According to GGA-PBEsol, randomly placed Si atoms on Ti sites in orthorhombic TiSi₂ (titanium disilicide) [Fddd] (6.2 per 100 lattice sites, or 19% of the Ti sites) (remark: many defects may have changed form on relaxing) has a density of states at the Fermi level of 0.40 states/(eV atom).

According to rev-vdW-DF2, OH on CoAl(110) with mixed Al/Co termination (0.91 nm² cell) (remark: the surface itself rearranges; the program warned about an electronic state) has a work function (13.2 per nm²) of 2.65 eV and a mean Bader charge per adsorbate (13.2 per nm²) of -0.85 e.

At the CCSD(T)//ωB97X-D3(BJ) level, electron-impact cracking of POI gas to PI⁺ + O + 2e⁻ (remark: not checked against measurements) shows a thermochemical threshold energy at 0 K of 14.81 eV.

At the r2SCAN+SOC level, Zr3Al4C6 [R-3m] (r2SCAN structure) shows a mean Fermi velocity of 5.13 ×10⁵ m/s.

According to PBEsol (partly with r2SCAN force constants) + T-matrix and Boltzmann transport, Cu on Al's site in α-Al2O3 [R-3c] (charge -2, Cu relaxed off the site, no free-carrier scattering, 1e20 defects/cm³, averaged over directions) (remark: the same calculation in r2SCAN missed its lab check on dopants that give free carriers; the defect's scattering is probably a little low; may not be converged in the phonon mesh) has a lattice thermal conductivity at 200 K of 41.5 W/(m K), a lattice thermal conductivity at 400 K of 19.8 W/(m K) and a lattice thermal conductivity at 600 K of 13.6 W/(m K).

At the HSE06 at r2SCAN's lattice level, a complex of a C substitutional and a C interstitial defect in diamond cubic silicon [Fd3̄m] (charge 0, D2d symmetry, local vibrational mode: the 3rd highest of 3) (remark: the ground state's spin is unsure) shows a harmonic wavenumber (64-site cell, one k-point) of 557 cm-1.

At the transition-state theory on rev-vdW-DF2//r2SCAN+rVV10 (no better than guessing on published processes) level, the initial uptake of MoCl5 with no inhibitor on clean molybdenum (110) versus OH-terminated amorphous Ta₂O₅ (4.7 OH/nm²) (precursor at 10 Pa) (remark: this method missed its lab check on sticking probabilities; first steps on ideal surfaces, not a film's selectivity; one patch of a glass that a learned potential made; the slab has a lower form; this approach missed its lab check on selectivity; uptake on Mo(110) may be too high; uptake on Ta2O5 may be too high) shows a log10 of the uptake rate on Mo(110) over that on Ta2O5 (250 °C) of 0.0, a log10 of the uptake rate on Mo(110) over that on Ta2O5 (400 °C) of 0.0 and a log10 of the uptake rate on Mo(110) over that on Ta2O5 (550 °C) of 0.0.

According to ωB97M-V//ωB97X-D3(BJ), the gas-phase ion-pair formation e⁻ + Ti(SMe)4 → Ti(SMe)3⁺ + SMe⁻ + e⁻ (remark: not checked against measurements) has a thermochemical threshold energy at 0 K of 8.08 eV.